At the harmonic transition-state theory on RPBE//rev-vdW-DF2 level, the dissociation of adsorbed SiH3Cl into adsorbed SiH3 and Cl on the Si-terminated C54-TiSi2(111) surface precovered with 10.3 CH3/nm² (surface cell area 1.36 nm²) (remark: the surface itself rearranges; the layer rearranges into a lower form than its reference; the layer has a lower arrangement that the search missed; counts from the reactant's rearranged layer; the top may be too high, as its layer is in a higher form than the reactant's; may include a further rebuilding of the surface; the barrier may be too low, as DFT didn't follow the whole path; the reactant is unbound in this method, so this means little) shows a log10 of the forward rate constant in s⁻¹ (200 °C) of -26.0, a log10 of the forward rate constant in s⁻¹ (300 °C) of -19.7 and a log10 of the forward rate constant in s⁻¹ (400 °C) of -15.3.

According to RPBE + transition-state theory with a kT/h prefactor, a gallium dangling bond back-bonded to three arsenic atoms near the interface of HfO2 with the (110) surface of GaAs (1.0 Å into the GaAs from interface 2, the lower (110) face of GaAs against HfO2, total charge 0, reaction: Ga• + H2O → Ga-OH + H) (remark: one path at one site in one model; the released atom ends up bonded, not free; not checked against measurements) has a log10 of the zero-point-corrected reverse rate per second (at 125 °C) of 6.7 and a log10 of the zero-point-corrected reverse rate per second (at 400 °C) of 9.5.

According to DD-PBE0 on HSE06 geometries, an Ir substitutional on Ga (Ir_Ga) in hexagonal GaN (charge -1, spin 3/2, about C3v symmetry, nucleus: Ga with 4 N at 1.90 to 1.96 Å, 3.19 Å from the atom with the most spin, mean of 6 alike) (remark: the isotropic part lacks core polarization) has an isotropic ⁶⁹Ga hyperfine coupling a of -0.90 MHz and an axial ⁶⁹Ga hyperfine coupling b (A∥ = a + 2b) of 0.68 MHz.

According to r2SCAN+rVV10, Nb on Mo's site beside F on S's site in free-standing monolayer 2H-MoS2 (remark: a lower bound, as the guest's own compounds aren't counted; not checked against measurements) has a formation energy when neutral (Mo-rich, with Nb from bcc Nb and F from F2 gas) of -4.06 eV and a formation energy when neutral (S-rich, with Nb from bcc Nb and F from F2 gas) of -5.44 eV.

At the DFT (r2SCAN) level, a vanadium substitutional on Zn in GaInO4Zn in R3m, #160 (ordered configuration, +1 charge state, 2 unpaired spins) shows a displacement of V from the lattice site of 0.13 Å.

At the r2SCAN+rVV10 level, an individual Fe atom on the (110) surface of W (remark: this method missed its lab check on barriers) shows a hopping diffusion barrier in the easiest direction of 0.504 eV.

At the HSE06 ΔSCF on r2SCAN+rVV10 geometries level, a surface Ga atom (bonded to 3 O, and to N of the adsorbate; 0.2 Å below the adsorbate-free surface's top heavy atom; one of 2 alike) beside the adsorbed product of the step Hf(NMe2)4 → Hf(NMe2)3* + NMe2* on beta-Ga2O3 (010) (clean surface) (coverage 0.73 × 10¹⁴ cm⁻²) (remark: its lab check passed, but had no case like this; the surface is metastable, as it has a lower form; its calibration, in a metal, may not carry over; the product may have lower forms) shows a core-level Ga 2p3/2 binding energy (from the vacuum level of the adsorbate-free surface, calibrated to one measured line) of 1123.31 eV.

At the r2SCAN on r2SCAN+rVV10 geometries level, a C atom (bonded to 3 H and C; one of 8 alike) of intact adsorbed Ta(NtBu)(NEt2)3 on uncovered (110) face of molybdenum (coverage 0.65 × 10¹⁴ cm⁻²) (remark: the hole is probably overscreened in this small cell; a charge-transfer final state, so the main line may lie higher) shows a Bader charge of C (with the core hole, counting its charge) of -1.08 e and an adsorbate's gain of Bader electrons with the core hole (which overstates the charge transfer) of 0.66.

According to HSE06 on r2SCAN geometries, an O atom (bonded to 1 In and 3 Ga at 1.86 to 2.39 Å) in amorphous indium-gallium oxide (1:5 In:Ga) (pristine structure from quench run 4) (remark: such values missed their lab check; a learned potential made the glass) has a quadrupole coupling C_Q of ¹⁷O of 3.78 MHz.

According to hybrid DFT (HSE06), a Sn–H defect pair (Sn_Ge–H_i) in diamond-cubic Ge (at the measured lattice, charge 0, spin 1/2, about C3v symmetry, nucleus: Ge with 4 Ge at 2.45 Å, 6.26 Å from the atom with the most spin, mean of 3 alike) (remark: this charge is never the stable one; sensitive to the k-mesh; the isotropic part lacks core polarization) has a principal ⁷³Ge hyperfine value (smallest in size) of -4.71 MHz, a principal ⁷³Ge hyperfine value (middle in size) of -4.83 MHz and a principal ⁷³Ge hyperfine value (largest in size) of -6.74 MHz.

According to HISS, Zn_Hf near the a-HfO2/a-InGa3Zn2O8 interface (at a depth of 0.9 Å in amorphous HfO2 from interface 2, 6-fold coordinated by O) (remark: one site in one model; a metastable level in HSE06; the glass itself may hold the carrier; includes a wider rearrangement of the stack; involves a charge at which the stack's own anions bond to each other; not converged with the cell's size; the same calculation in HSE06 missed its lab check) has a transition level above valence band of amorphous InGa3Zn2O8 (+1/0) of 0.74 eV.

At the HSE06-D3(BJ)//r2SCAN+rVV10 level, the reaction H2O → OH* + H* (dissociative adsorption) on bare monoclinic HfO2(-111) (1.31 nm² supercell) shows a calculated gap of the thin slab with its surface states (before the step) of 5.62 eV, a highest occupied level of the slab (before the step, relative to vacuum) of -7.55 eV, a lowest unoccupied level of the slab (before the step, relative to vacuum) of -1.94 eV, a calculated gap of the thin slab with its surface states (at the transition state) of 5.62 eV and a calculated gap of the thin slab with its surface states (with the products adsorbed) of 5.65 eV.

At the ωB97M-V/C-PCM//B3LYP-D4 level, wet-chemical Si-Ge bond oxidation in SiGe (SiH(GeH3)(OH)-GeH3 cluster) by aqueous H2O2 containing NH3 (1 mol dm⁻³ preassociated etchant, 3 further water molecules treated explicitly, oxidation in more than one elementary step) (remark: this method missed its lab check; the change with temperature is unreliable; ωB97M-V's barriers for Ge and SiGe are far above those from measured etch rates) shows a log10 of the Eyring rate per bond in s⁻¹ (80 °C, 1 mol/L of preassociated etchant) of 4.0.

According to r2SCAN ΔSCF on r2SCAN+rVV10 geometries, an O atom (in C4H10O2Sb; bonded to C and Sb; accepting an H bond from O; one of 2 alike) of the adsorbed product of the step O-H* + Sb(OEt)3 → O-Sb(OEt)2* + EtOH on hydroxylated α-Al2O3(0001), with 15.3 bridging OH per nm² (coverage 0.73 per nm²) (remark: not checked against measurements; the product may have lower forms; less sure, as electrons probably drifted into a level that the hole pulls down) has a core-level O 1s binding-energy shift (relative to O bonded to C and Sb in gaseous Sb(OEt)3) of -1.57 eV and a final-state (screening) part of the O 1s shift (relative to O bonded to C and Sb in gaseous Sb(OEt)3) of -0.85 eV.

According to DFT (r2SCAN), an O atom (bonded to 3 In and 1 Zn at 1.96 to 2.25 Å) in In-Ga-Zn oxide (amorphous, 5:1:6 metal atomic ratio) (pristine structure from quench run 6) (remark: such values missed their lab check; a learned potential made the glass) has a quadrupole coupling C_Q of ¹⁷O of -1.98 MHz and a field-gradient asymmetry η of 0.88.

At the r2SCAN+rVV10 on r2SCAN geometries level, the recoil ejection of TiO2 from the surface of clean TiN(100) after replacing N with 2 O at 1.4 nm⁻² (outward normal recoil on the TiO2 moiety as a whole, bridging ligands shared with neighbours included, surface coordination 4 Ti-N/4 O-Ti, Ti 1.65 Å down from the highest atom, 0.71 nm² surface cell, 0 K) (remark: not checked against measurements) shows a frozen-atom removal energy (to take neutral TiO2 far away with every atom frozen) of 12.19 eV.

At the DFT (r2SCAN) level, a single quintuple layer of Al2S2Se in the α-In2Se3 type with S-Al-Se-Al-S atomic sheets from the bottom (in a form with sixfold metals and the middle anion off-centre, on the polar form's lattice) (remark: not checked against measurements) shows an energy relative to the polar form of 75.79 meV per 5-atom cell.

According to r2SCAN+rVV10, a free-standing (111) slab of polar orthorhombic (Pca21) Hf0.5Zr0.5O2 with 6 cation layers (polar axis c, Hf and Zr in alternate planes, with 1 × (OH⁻ added on the positive face and H⁺ added on the negative face), doped with 1 Ge for Hf per 45 Å² cell, dopants in the outermost cation layer at the polarization's negative face) (remark: not checked against measurements; includes a lasting rearrangement of the host) has a mean effective coordination number of Ge of 4.9, a mean bond length of Ge of 1.846 Å, a mean Bader charge of Ge of 2.46 e and a mean change in the bond vectors far from the dopants of 0.00 Å.

According to DFT (r2SCAN), platinum at the coincidence-lattice interface of ruthenium (0001) with the titanium-terminated (111) face of TiN (solute occupying an Ru site 1.2 Å from the interface plane, one per 1.01 nm², surface cells matched 16:13, rotated by 13.9°, TiN strained 0.3% and 0.3%) (remark: not checked against measurements; an idealized interface, with no sites tried inside the TiN) has a segregation energy from a substitutional site in bulk Ru (negative if bound) of -0.49 eV.

At the RPBE//r2SCAN+rVV10 level, the ligand transfer F* + TiCl4 → Cl* + TiFCl3, which hands Cl to a top Mg atom (originally bonded to 5 F) on MgF2 (110) (1.58 nm² surface cell) (remark: r2SCAN+rVV10 missed its lab check on barriers; a higher saddle may lie on the way; no saddle was found; the ligand ends on another atom) shows an overall barrier (largest rise from any state to a later one, desorption included) of 0.28 eV.

At the HSE06 on r2SCAN geometries level, Zn2SnO4 (P4122) with 25% of the Sn sites occupied by Hf (3.1×10²¹ cm⁻³) (neutral dopants in a periodic supercell, undoped r2SCAN lattice parameters, without SOC) (remark: not checked against measurements) shows a number of free carriers per dopant in the host's bands of 0.00, a calculated band gap of the undoped host of 3.228 eV and a calculated gap between the doped cell's filled and empty bands (at the sampled k-points) of 3.497 eV.

At the ωB97X-D3(BJ) level, the transition state for the gas-phase protolysis reaction WO(OH)F3 + H2O → WO(OH)2F2 + HF (via the spin-singlet route) shows a H-F distance (forming bond) of 1.16 Å and a H-F Mayer bond order (forming bond) of 0.48.

At the ωB97X-D3(BJ) level, gaseous SiBr3NH2 shows a dipole moment of 2.36 D.

At the DD-r2SCAN + one-dimensional multiphonon theory with HSE06 coupling level, a Re substitutional on W (Re_W) in 2H-Se2W (net spin moment: 1 μB for charge 0, 0 μB for charge -1) (remark: such values missed their lab check badly, and real capture can be far faster) shows a direct multiphonon capture cross-section at 300 K (electron capture at charge 0) of 5.4e-15 cm².

At the hybrid DFT (HSE06) level, an O atom (bonded to 2 Si at 1.61 to 1.63 Å with an angle of 147°; 3.1 Å from the defect's centre; 1.0 Å into the Si from the interface) at a Si dangling bond (backed by three Si, a model of the Pb1 centre) with B in place of the Si (charge 0; 1.1 Å into the Si from the interface) in a stack of Si(001) with an overlayer of SiO2 (remark: one small model of the interface) shows an intrinsic-atomic-orbital (IAO) charge of O (ground state) of -0.90 e.

At the ωB97X-D3(BJ) level, the product complex of the gas-phase ligand exchange AlHCl2 + AlH3 → AlH2Cl + AlH2Cl (multiplicity = 1) shows a Al-Cl distance (bond that the reaction forms) of 2.09 Å and a Al-Cl Mayer bond order (bond that the reaction forms) of 1.18.

At the DFT (r2SCAN) level, an Al–Cu defect pair (Al_Zn–Cu_Zn) in wurtzite OZn (charge 0, C1 symmetry, local vibrational mode: the 6th highest of 7, in a phonon gap) (remark: the structure may be metastable in r2SCAN) shows a share of the mode's kinetic energy (on the defect's Al) of 0.30, a share of the mode's kinetic energy (on an O 1.79 Å from the defect's Al) of 0.17, a share of the mode's kinetic energy (on an O 1.80 Å from the defect's Al, the higher in share of 2 such) of 0.13, a share of the mode's kinetic energy (on a nearby Zn, the higher in share of 2 such) of 0.07, a share of the mode's kinetic energy (on a nearby Zn, the lower in share of 2 such) of 0.06 and a share of the mode's kinetic energy (on an O 1.80 Å from the defect's Al, the lower in share of 2 such) of 0.06.

At the optB86b-vdW level, a 6-layer stack of BN in Ab Bc Ca Ab Ca Bc stacking (site order: bottom to top, uppercase = anion) (remark: not checked against measurements) shows a valence band maximum relative to the vacuum above of -5.862 eV and a conduction band minimum relative to the vacuum above of -1.904 eV.

According to hybrid DFT (HSE06), an N vacancy near the interface of Si3N4 on the polar faces of Al0.25Ga0.75N (5.9 Å into the Al0.25Ga0.75N from interface 2, the N face, (000-1), of Al0.25Ga0.75N against Si3N4, at a site bonded to 2 Al + 2 Ga) (remark: one site in one model; this method missed its lab check) has an isotropic Ga-69 hyperfine coupling of the atom with the most spin (charge state 0) of 1486.5 MHz.

According to PBE0-D3(BJ) on r2SCAN+rVV10 geometries, the reaction Al-O + HBr → Al-Br + H-O of one molecule with one Al-O bond in vitreous Al3O3N (cleavage of one 1.74 Å bond selected for a low-lying TS, attacked Al coordinated to 2 O and 2 N, departing O to 3 Al at 90° and 124° relative to the cleaved bond) (remark: a learned potential made the glass; the molecule falls apart with no barrier; the attacked bond doesn't fully break) has a calculated gap of the cell at Γ (in the product) of 5.37 eV.

At the DFT (r2SCAN) level, a Zn atom (bonded to 4 O; 3.37 Å from the defect) at interstitial H (charge -1; as a hydroxyl; nearest metals Zn at 2.5 Å, Zn at 2.6 Å, In at 2.8 Å, Ga at 3.0 Å and In at 3.2 Å) in amorphous In-Ga-Zn oxide (In:Ga:Zn = 2:1:3) (remark: such values missed their lab check; a learned potential made the glass; it may ionize in a larger cell; metals trap two of the electrons, and in HSE06 such forms are almost never as stable as charge +1; includes a lasting rearrangement of the glass) shows a quadrupole coupling C_Q of ⁶⁷Zn of -23.2 MHz and a field-gradient asymmetry η of 0.23.

According to hybrid DFT (HSE06), near-interfacial nitrogen vacancy in the Al2O3/Al0.25Ga0.75N(0001) system (6.1-Å depth in Al0.25Ga0.75N relative to interface 2, (000-1) (N-polar) Al0.25Ga0.75N face adjoining Al2O3, bonded to 4 Ga atoms) (remark: one site in one model; this method missed its lab check; includes rebonding) has a mass-weighted displacement ΔQ between the charge states (+1/-1) of 9.0 amu^½ Å.